First-principles data

Compound & Symmetry & Case & Functional & Remark & Result \\
\hline
CdZn$_{5}$S$_{4}$Se$_{2}$ & Pm, No. 6 & neutral antisite selenium on the sulfur sublattice (site 3 of 4), vs. pure elements, 24 atoms/cell & BEEF-vdW & - & formation enthalpy 0.32 eV \\
ZrCo4Ge6 & I-42m & - & GGA-PBEsol & - & ΔH$_{f}$ -0.38 eV/atom \\
(11$\bar{2}$0)-oriented ScInS$_{2}$ surface & P6$_{3}$/mmc, No. 194 & 7.3 Å thin film & r²SCAN & - & surface energy γ 0.60 J m-2 \\
MnNi$_{14}$Sn & P4/mmm, No. 123 & neutral oxygen in an interstitial position, 32-atom supercell & GGA-PBEsol & - & N(E) within ~0.4 eV of E$_{F}$ 1.358 states/eV per atom; spin polarisation near the Fermi level -35.10 %; total magnetic moment per cell 19.15 Bohr magnetons; maximum spin magnetic moment on a single atom 3.112 Bohr magnetons \\
Cs2ZrSe3 & Cmcm & - & HSE & - & unit-cell parameter a 13.34 Å; lattice constant b 9.579 Å; cell length c 7.177 Å \\
YCd$_{15}$Se$_{16}$ & Im$\bar{3}$m, No. 229 & - & r²SCAN & - & N(E) within ~0.4 eV of E$_{F}$ 0.065 states/eV per atom \\
MgYCu & P$\bar{6}$2m, No. 189 & - & PET-MAD-S 1.6 (machine-learned potential) & - & ΔH$_{f}$ -0.23 eV/atom \\
Fe$_{10}$Si & - & (100) film, thickness ~10 Å, Ru replacing the outermost Fe atoms & GGA-PBEsol & - & mean nearest-neighbour distance 2.390 Å; distance between the outermost atomic planes 9.545 Å; substituent–host NN distance in the slab 2.376 Å \\
K$_{5}$F$_{4}$Cl & R$\bar{3}$m, No. 166 & neutral fluorine-site vacancy (site 1 of 2), vs. pure elements, 40 atoms/cell & GGA-PBEsol & - & formation enthalpy 6.15 eV \\
Hf4ZrSe10 & C2/m & sheet, 1 layer & PET-OMAD-S+D3(BJ) (machine-learned potential) & - & ΔH$_{f}$ -1.13 eV/atom \\
Sc9Ga3O2 & P-3m1 & Pb substituting for Ga (site 2 of 2), 1 in 6 & HSE & - & substitution energy E$_{sub}$ 0.48 eV \\
(100)-oriented Mo$_{3}$IrPt$_{2}$ surface & P2/m, No. 10 & 4.9 Å thin film & v2-sregTM & - & N(E) within ~0.2 eV of E$_{F}$ 0.804 states/eV per atom \\
Pt$_{4}$CuAl$_{3}$ & Fmmm, No. 69 & - & GGA-PBEsol & doubtful: it relaxed to a cell whose proportions differ from the given one's by over 8% & N(E) within ~0.2 eV of E$_{F}$ 0.202 states/eV per atom; VRH shear modulus G 88.87 GPa; VRH-averaged elastic modulus E 233.9 GPa; c$_{11}$ 308.1 GPa; c$_{12}$ 171.7 GPa; c$_{13}$ 165.2 GPa \\
TiIrZn2 & F-43m & - & PBEsol+SOC & - & N(E) within ~0.2 eV of E$_{F}$ 0.791 states/eV per atom; mean Fermi speed 2.902 10⁵ m/s \\
delafossite LaCuO2 & R-3m & W substituting for La, 1 in 8 & SOGGA & - & total magnetic moment per cell 2.968 Bohr magnetons; maximum spin magnetic moment on a single atom 2.056 Bohr magnetons \\
CdZn$_{4}$S$_{3}$Te$_{2}$ & Imm2, No. 44 & - & r2SCAN+D3(BJ) & doubtful: it includes the strain energy of another functional's geometry & ΔH$_{f}$ -0.74 eV/atom \\